## Mn3Ni5 (space group #65), -2% [010] uniaxial strain
PET-OMat-S (machine-learned potential) results
volume per atom: 12 A^3/atom

## Sr2BiSbO4BrCl (space group Pm), at 2 GPa
r2SCAN results
volume per atom: 21 A^3/atom

## Heusler TiRu2Ga (space group Fm-3m)
r2SCAN results
bulk modulus K: 232 GPa

## Ga7N5P2 (space group I-4m2)
PBEsol results
theoretical electronic band gap: 0.0 eV

## Cs2NpBr6 (space group #225)
PBEsol+U results
remark: not the ground state
net magnetization: 0.3 Bohr magnetons per atom

## La4ZnAg2Ga (space group #166), R-3m-ordered, unlike-pair fraction 50%
BEEF-vdW results
remark: doubtful: it includes the strain energy of another functional's geometry
heat of formation: -0.4 eV per atom

## Na2InBiBr6 (space group #146)
PBEsol results
remark: doubtful
effective mass of electrons: 0.79 mₑ

## Al2SSe2 (space group P-3m1)
LDA results
theoretical electronic band gap: 0.4 eV

## Ta3SnGe5 (space group #5)
HISS+SOC results
theoretical electronic band gap: 0.0 eV

## Zn4STe3 (space group #215)
PBEsol results
remark: doubtful
effective mass of electrons: 0.10 mₑ

## Pb7Bi3O2 (space group I4/mmm)
MACE-MPA-0 (machine-learned potential) results
heat of formation: -0.3 eV per atom

## AgGaSO (space group #7), P1-ordered, unlike-pair fraction 50%
B1WC results
theoretical electronic band gap: 1.5 eV

## CSe2 (space group #136)
rev-vdW-DF2 results
theoretical electronic band gap: 2.2 eV

## Ca2CdSeO6 (space group #225)
BEEF-vdW results
heat of formation: -1.6 eV per atom

## Zr2HfCu3 (space group #123)
PET-OMat-S (machine-learned potential) results
remark: without LO-TO splitting
highest Γ-point phonon frequency: 162 cm^-1

## Ta2Se8ICl (space group #1)
rev-vdW-DF2 results
volume per atom: 26 A^3/atom

## Ni3Au3Ga2 (space group #47)
r2SCAN results
Debye temperature ΘD from the average sound velocity: 249.8 K

## LaScAg2Cd2As4 (space group P3m1)
PET-OMAD-S (machine-learned potential) results
bulk modulus K: 74 GPa

## WTi2Al3 (space group #38), +2.4% strain along the [001] axis, no transverse cell relaxation
rSCAN results
theoretical electronic band gap: 0.0 eV

## 27H-SiC, (0001)-plane biaxial strain: +0.5%
HSE06 results
theoretical electronic band gap: 2.9 eV
observed: unstrained SiC (α (wurtzite), P63mc): band gap = 3.3 eV (indirect)

## VNbO4 (space group #11), strained +4.5% in shear between [001] and [100]
PBEsol results
mean nearest-neighbor separation: 1.858 angstrom
d_min(Nb–first shell): 1.813 angstrom
maximum distance from Nb to its first-shell neighbors: 2.077 angstrom

## GaAlBi2 (space group #186)
mTASK results
remark: doubtful
D(E) averaged from about 0.2 eV below to about 0.2 eV above EF: 0.272 states/eV per atom

## CoNiCu (space group #156), pressure: 8 GPa
rMS-RPBEl results
net magnetization: 0.8 Bohr magnetons per atom

## K3AlF6 (space group Fm-3m), -1% biaxial strain in the (001) plane
GLLB-SC results
theoretical minimum direct band gap: 12.58 eV

## KAg3ZrSe2S2 (space group #35)
HSE06 results
maximum distance from Se to its first-shell neighbors: 2.745 angstrom

## ZnSnAsP (space group #24)
M06-SX results
theoretical minimum direct band gap: 1.313 eV

## Ba3Co2O6 (space group #139)
PBE+U results
heat of formation: -2.3 eV per atom

## Nb6V (space group #148)
OFR2 results
theoretical electronic band gap: 0.0 eV

## BaWSe3 (space group #221)
PET-OMat-S (machine-learned potential) results
isotropic shear modulus μ (Hill approximation): 24.83 GPa
Young's modulus (Voigt–Reuss–Hill average): 66.64 GPa
elastic tensor component C11: 98.38 GPa
elastic tensor component C12: 56.17 GPa
elastic tensor component C44: 27.68 GPa
νH: 0.342

## GaScAl2N4 (space group #119)
HSE06 results
volume per atom: 9 A^3/atom

## Mn2Ga2AlIn (space group #38)
PBEsol results
volume per atom: 17 A^3/atom

## alpha-cristobalite GeO2 (space group P41212)
BEEF-vdW results
lowest Γ-point phonon frequency excluding acoustic modes (imaginary reported as negative): 65.74 cm^-1